Computed values

Task: estimate the DFT-HSE06 result for Li2CaAsP (space group Fmm2) (Fmm2 order) (remark: doubtful: it includes the strain energy of another functional's geometry).
Answer: ΔE vs. I4mm order -1.171 meV per atom

Task: estimate the DFT-r2SCAN result for triclinic Nb3MoAl4 (space group #2) (remark: doubtful: it includes the strain energy of another functional's geometry).
Answer: ΔE vs. I4mm order 1.892 meV per atom

Task: estimate the SOGGA result for orthorhombic Hf4Ag3PdCu4 (space group #38) (remark: doubtful: it includes the strain energy of another functional's geometry).
Answer: ΔE vs. I4mm order -1.034 meV per atom

Task: estimate the DFT-r2SCAN result for orthorhombic Zr4Si4Te2SeS (space group #40) (remark: doubtful: it includes the strain energy of another functional's geometry).
Answer: ΔE vs. I4mm order 4.976 meV per atom

Task: estimate the DFT-HSE06 result for orthorhombic W2IrRh3Al2 (space group #63) (remark: doubtful: it includes the strain energy of another functional's geometry).
Answer: ΔE vs. I4mm order -0.932 meV per atom

Task: estimate the vdW-DF3-opt1 result for monoclinic SrRu2GeAs (space group #8) (remark: doubtful: it includes the strain energy of another functional's geometry).
Answer: ΔE vs. I4mm order 4.575 meV per atom

Q: What does DFT-r2SCAN give for monoclinic NbMoCo (space group #8) (Cm site ordering) (remark: doubtful: it includes the strain energy of another functional's geometry)?
A: The ΔE vs. I4mm order is 98.21 meV per atom.

Task: estimate the HSEsol result for orthorhombic Nb4Ru4CN3 (space group #38) (remark: doubtful: it includes the strain energy of another functional's geometry).
Answer: ΔE vs. I4mm order -3.645 meV per atom